DFT results

## theta-Al2O3 [C2/m], Fe migration by the vacancy mechanism, path: the lowest for long-range travel along one line, on Al's site, paired with a vacancy of Al, charge -3
hybrid DFT (HSE06) results
remark: a rival form or path lies close; the supercell may bias an open shell's anisotropy; not checked against measurements
slope of the migration barrier with tensile biaxial strain in the (001) plane: 3 meV/%
slope of the migration barrier with tensile strain under uniaxial stress along [100]: 3 meV/%

## gallium arsenide, Ta$_\text{Ga}$, charge +1, spin 1/2, about D2d symmetry, nucleus: Ga with 4 As at 2.45 to 2.50 Å, 4.04 Å from the atom with the most spin, mean of 4 alike
PBEsol on HSE06 geometries results
net spin on the atom (in its Voronoi cell): 0.000 electrons

## reaction Ir(EtCp)(cod)* + O* → Ir(EtCp)* + cyclo[CH(O)CH2CH2CHCHCH2CH2CH]* on Ir(111) precovered with 5.0 O per nm², 1.61 nm² cell, cod: 1,5-cyclooctadiene
rev-vdW-DF2 results
remark: this method missed its lab check on clean surfaces' barriers; DFT didn't follow the whole path
activation barrier from the separately adsorbed reactants: 2.25 eV

## reactant complex of the gas-phase abstraction Rh(MeCp)(chd) + OH → Rh(cyclo[C(CH2)CHCHCHCH])(chd) + H2O, doublet; chd: 1,3-cyclohexadiene
r²SCAN-D4//ωB97X-D3(BJ) results
remark: not checked against measurements
enthalpy at 298 K relative to the separated reactants: -98.8 kJ/mol